Computed values

tungsten mononitride (C2/m) / GGA-PBE / E_form -0.29 eV/atom; vs lab value: WN (phase not stated): formation enthalpy = -24 kJ/mol
Fe3Sn (Fm-3m) / PET-OMat-S (machine-learned potential) / incompressibility 99 GPa
GaAgSi (F4̄3m) / r²SCAN / near-Fermi-level density of states (DOS, window half-width ≈ 0.2 eV) 0.247 states/eV per atom / Fermi-surface average of vF 9.376 10⁵ m/s
Al2PAs (R3m), on the lattice of Ga2PAs / GFN1-xTB (tight binding) / C44 27.04 GPa / VRH Poisson's ratio 0.228 / longitudinal acoustic velocity (polycrystalline average) 5.490 km/s / shear sound speed (polycrystalline) 3.257 km/s / ΘD (elastic) 376.8 K
Ti₂PbBaO₆ (Amm2), +0.8% [001] uniaxial strain / MACE-MPA-0 (machine-learned potential) / volume 13.4 A^3/atom
AgIrW₂ (Pmm2), pressure: 12 GPa / LAK / near-Fermi-level density of states (DOS, window half-width ≈ 0.2 eV) 0.583 states/eV per atom / Fermi-surface average of vF 4.257 10⁵ m/s
GaAl2B3N6 (P3m1), +3% shear strain between [11-20] and [1-100] / GGA-PBEsol / electron effective mass m* 0.59 m_0
Ga₃In₅Se₅S₃ (Pm), ε_biax = +2% in the (001) plane / r²SCAN+D3(BJ) / cell parameter a 6.845 Å / cell length b 3.926 Å / lattice parameter c 16.18 Å / density ρ 4.866 g cm⁻³ / mean NN distance 2.509 Å / shortest Ga–X distance (X in the first shell) 2.363 Å
L12 Ni3Pt (Pm-3m) / GGA-PBE / near-Fermi-level density of states (DOS, window half-width ≈ 0.2 eV) 1.520 states/eV per atom / Fermi-surface average of vF 2.663 10⁵ m/s / spin polarization near EF -66.56 % / maximum spin magnetic moment on a single atom 0.727 Bohr magnetons
WZr₄C₅ (R3̄m), -1.5% [0001] uniaxial strain / GGA-PBEsol / near-Fermi-level density of states (DOS, window half-width ≈ 0.2 eV) 0.236 states/eV per atom / strain-induced change in total energy 3.507 meV/atom / uniaxial tensile stress (negative in compression) -6.080 GPa
zirconium(IV) sulfide (P4₂/nmc) / PBE+D3(BJ) / relative energy vs. the Fm3̄m polymorph -54.83 meV/atom
Zn₂Cd₂S₃Se (P3m1), +0.5% [0001] uniaxial strain / GGA-PBEsol / mean lateral strain ε_lat -0.175 %
Al₂GaP₃ (I4̄m2), ε_biax = -1% in the (100) plane / GGA-PBEsol (remark: without LO-TO splitting) / top zone-centre optical mode 453 1/cm
GeSi₆ (R3m), ε_biax = +2% in the (0001) plane / HSE / calculated Eg 0.98 eV
HfTi2CN2 (P3m1) / r²SCAN / volume 10.5 A^3/atom
Nb₄SiCN₂ (C2/m), ε_biax = +4.5% in the (001) plane / SCAN / calculated Eg 0.00 eV